| crystal | space group | case | method | lowest optical-branch frequency at the BZ center (negative for an imaginary mode) [1/cm] |
|---|---|---|---|---|
| SnGeO$_4$ | Cmmm, no. 65 | +3% biaxial strain in the (010) plane | rigid-ion Morse (force field) | 129.8 |
| HfPtS$_2$Se$_2$ | Pm, no. 6 | +4.5% shear strain between [010] and [100] | PBE+D3(BJ) | 74.38 |